Calculated properties

compound  space group  system  method  remark  defect formation energy [eV]
In4PAs3  R3m, #160  neutral In vacancy defect (Vac_{In}) (site 4 of 4), 32 atoms per supercell, pure elements as reference  PET-OMat-S (machine-learned potential)  -  3.2
beta-Ge3N4  -  neutral Ge vacancy defect (Vac_{Ge}), in the germanium-rich limit, using a cell of 28 atoms  GGA-PBE  -  8.7
Ti2Pt2GeSi  R3m, #160  neutral Si vacancy defect (Vac_{Si}), 24 atoms per supercell, pure elements as reference  MACE-MPA-0+D3(BJ) (machine-learned potential)  -  3.6
Au2Bi  Fd-3m  neutral Bi vacancy, 24-atom cell, Bi-rich  PET-OMat-S (machine-learned potential)  -  0.8
Pu2C3-type La2C3  -  neutral C vacancy defect (Vac_{C}), in the lanthanum-rich limit, using a cell of 40 atoms  PET-OMat-S (machine-learned potential)  -  0.7
Mo3ReS7Te  P3m1, #156  neutral Re-on-Mo antisite defect (Re_{Mo}) (site 1 of 3), 36 atoms per supercell, pure elements as reference  r2SCAN+rVV10+SOC  doubtful: it includes the strain energy of another functional's geometry  2.0
InAl2Sb3  I-4m2, #119  neutral In-on-Al antisite defect (In_{Al}), 30 atoms per supercell, pure elements as reference  LDA  doubtful: it includes the strain energy of another functional's geometry  0.1
Sc3In2AlN6  P4mm, #99  neutral Sc vacancy defect (Vac_{Sc}) (site 2 of 3), 48 atoms per supercell, pure elements as reference  GGA-PBE  -  7.8